C on O's site next to La on Hf's site in HfO2 (space group Pca21) (charge 0, spin 1/2, on the O site with 4 Hf at a mean 2.18 Å, about C1 symmetry, nucleus: O with 3 Hf at 2.01 to 2.22 Å, 2.81 Å from the atom with the most spin) was studied in r2SCAN on HSE06 geometries (remark: the electron may be partly the host's own; in a test radical the isotropic part was over 25% off the all-electron value), where its isotropic ¹⁷O hyperfine coupling a equals -9.79 MHz and its axial ¹⁷O hyperfine coupling b (A∥ = a + 2b) equals -4.20 MHz.
Within HSE06 hybrid DFT, a nearest-neighbor Al_Zr–Al_Zr pair in monoclinic zirconia (charge -1, spin 1/2, about C1 symmetry, nucleus: O with 1 Al at 1.96 Å and 2 Zr at 2.02 to 2.04 Å, 2.54 Å from the atom with the most spin) (remark: this charge is never the stable one) is found to have an isotropic ¹⁷O hyperfine coupling a of -6.33 MHz, an axial ¹⁷O hyperfine coupling b (A∥ = a + 2b) of -5.85 MHz, a quadrupole coupling eQVzz/h of ¹⁷O of -0.72 MHz, a field-gradient asymmetry η of 0.41, a net spin on the atom (in its Voronoi cell) of 0.031 electrons and a net s spin on the atom (in its PAW sphere) of 0.001 electrons.
Within DD-PBE0 on HSE06 geometries, a nearest-neighbor La_Al–C_Al pair in alpha-alumina (charge -2, spin 1/2, about C1 symmetry, nucleus: O with 1 C at 1.43 Å and 3 Al at 1.89 to 2.07 Å, 1.43 Å from the atom with the most spin) is found to have an isotropic ¹⁷O hyperfine coupling a of -13.5 MHz, an axial ¹⁷O hyperfine coupling b (A∥ = a + 2b) of -9.96 MHz, a quadrupole coupling eQVzz/h of ¹⁷O of -6.37 MHz and a net spin on the atom (in its Voronoi cell) of 0.054 electrons.
N on O's site next to Sr on Hf's site in HfZrO4 (space group Pc) (polar orthorhombic phase, Hf and Zr in alternate (001) planes, charge +2, spin 1/2, on the O site with 2 Hf and 1 Zr at a mean 2.11 Å, about C1 symmetry, nucleus: O with 2 Zr at 2.03 to 2.17 Å and 1 Hf at 2.14 Å, 2.59 Å from the atom with the most spin) was studied in PBEsol on HSE06 geometries, where its isotropic ¹⁷O hyperfine coupling a equals -1.25 MHz, its axial ¹⁷O hyperfine coupling b (A∥ = a + 2b) equals -1.99 MHz, its quadrupole coupling eQVzz/h of ¹⁷O equals 1.32 MHz and its net spin on the atom (in its Voronoi cell) equals 0.012 electrons.